BaZnOS (No. 63), (001)-oriented surface, terminated by a half-occupied layer of BaZnS, with O beneath, from the bulk band edges
functional: HSE06
CBM depth below vacuum: 1.24 eV

Sr6BiAl(BO3)6 (No. 148), (10-11)-oriented surface, terminated by a half-occupied layer of AlO2, with O beneath, from the bulk band edges
functional: HSE06
CBM depth below vacuum: 1.82 eV

AgCu2PSe4 (No. 121), (110)-oriented surface, Se-terminated, with 2 Cu beneath, from the bulk band edges
functional: HSE06
CBM depth below vacuum: 4.85 eV

Cu2InO4 (No. 88), (211)-oriented surface, Cu-terminated, with O beneath, from the bulk band edges
functional: HSE06
CBM depth below vacuum: 4.89 eV

olivine-type CaYGaO4 (No. 62), (301)-oriented surface, O-terminated, with O and Ga beneath, from the bulk band edges
functional: HSE06
CBM depth below vacuum: 2.00 eV

Sr2MnMoO6 (I4/m), (001) surface, ending in MnMoO4 over O, from the bulk band edges
functional: r²SCAN+U
CBM depth below vacuum: 4.11 eV

Ag2InGaO4 (No. 164), (01-11)-oriented surface, terminated by a half-occupied layer of Ga, with O beneath, from the bulk band edges
functional: HSE06
CBM depth below vacuum: 4.00 eV

Ca2NiWO6 (No. 14), (001)-oriented surface, terminated by a half-occupied layer of Ca2O2, with 2 O beneath, from the bulk band edges
functional: r²SCAN+U
CBM depth below vacuum: 1.03 eV

Ba2DyNbO6 (No. 225), (100)-oriented surface, O-terminated, with 2 Ba beneath, from the bulk band edges
functional: HSE06
remark: 4f levels left out
CBM depth below vacuum: 0.47 eV

CsTa(PO4)2 (No. 12), (001)-oriented surface, terminated by a half-occupied layer of Cs, with O beneath, from the bulk band edges
functional: HSE06
CBM depth below vacuum: 1.56 eV

Cd2GeP4 (Pnma), (101) surface, ending in 2 Cd over P, from the bulk band edges
functional: r2SCAN
CBM depth below vacuum: 3.89 eV

AgZnInTe3 (No. 8), (112)-oriented surface, AgZnInTe3-terminated, with AgZnInTe3 beneath, from the bulk band edges
functional: HSE06
CBM depth below vacuum: 4.05 eV